DFT results

[r²SCAN+rVV10] L12 TiIr3: energy of formation = -0.78 eV/atom